Task: estimate the r2SCAN result for CsSr(N3)3 in C2/c.
Answer: ΔHf -0.22 eV atom⁻¹

Q: What does r2SCAN+rVV10 give for C12H5CrF10O2P in P-1?
A: The ΔHf is -0.85 eV atom⁻¹.

Q: What does r2SCAN give for Ag2SiF8 in C2/m?
A: The ΔHf is -2.22 eV atom⁻¹.

Task: estimate the r2SCAN+rVV10 result for C20H24Mo2N2O8 in P-1.
Answer: ΔHf -0.40 eV atom⁻¹

Q: What does r2SCAN give for PtGeTe in Pbca?
A: The ΔHf is -0.51 eV atom⁻¹.

Task: estimate the r2SCAN+rVV10 result for RbTlHg2Cl6 in C2/c.
Answer: ΔHf -1.19 eV atom⁻¹

Task: estimate the r2SCAN result for Li2ZnGe in P63/mmc.
Answer: ΔHf -0.39 eV atom⁻¹

Task: estimate the r2SCAN result for W8Mn in I4/mmm.
Answer: ΔHf 0.08 eV atom⁻¹

Task: estimate the r2SCAN result for Lu5Ni19B6 in P6/mmm.
Answer: ΔHf -0.49 eV atom⁻¹

Q: What does r2SCAN+U+rVV10 give for KDyVCl6 in P-31c?
A: The ΔHf is -2.21 eV atom⁻¹.

Q: What does r2SCAN give for CaLaMg4Ir2 in Amm2?
A: The ΔHf is -0.43 eV atom⁻¹.

Q: What does r2SCAN+rVV10 give for PtC10N2H8Cl2F2 in P-1?
A: The ΔHf is -0.28 eV atom⁻¹.

Task: estimate the r2SCAN+rVV10 result for Tl3ZnBr5 in I4/mcm.
Answer: ΔHf -0.99 eV atom⁻¹

Q: What does r2SCAN give for La2NiRh3Si4 in P-4m2?
A: The ΔHf is -0.96 eV atom⁻¹.

Task: estimate the r2SCAN result for dilithium oxide (Li2O) in P42/mnm.
Answer: ΔHf -1.91 eV atom⁻¹
Experimentally, Li2O (anti-fluorite, Fm-3m) has a formation enthalpy of -142.6 kcal/mol (298 K).

Q: What does r2SCAN give for chromium heminitride (Cr2N) in P21/c?
A: The ΔHf is -0.43 eV atom⁻¹.
Experimentally, Cr2N (hcp) has a formation enthalpy of -0.38 eV/atom (298 K).

Q: What does r2SCAN give for TlHgZrF7 in Cmcm?
A: The ΔHf is -2.92 eV atom⁻¹.

Q: What does r2SCAN give for Ti3Te2Se2 in C2/m?
A: The ΔHf is -1.05 eV atom⁻¹.

Q: What does r2SCAN give for Ag2SnSb in C2/m?
A: The ΔHf is 0.14 eV atom⁻¹.

Task: estimate the r2SCAN+rVV10 result for Fr2TlScBr6 in Fm-3m.
Answer: ΔHf -1.81 eV atom⁻¹

Q: What does r2SCAN+U give for Cu2V3(P5TeO20)(PO4) in P1?
A: The ΔHf is -2.18 eV atom⁻¹.

Task: estimate the r2SCAN+U result for MgCrO3 in Pnma.
Answer: ΔHf -2.39 eV atom⁻¹

Q: What does r2SCAN give for Ba2ScPuO6 in P-1?
A: The ΔHf is -3.38 eV atom⁻¹.

Q: What does r2SCAN give for Zn2GeSiN4 in I-42m?
A: The ΔHf is -0.58 eV atom⁻¹.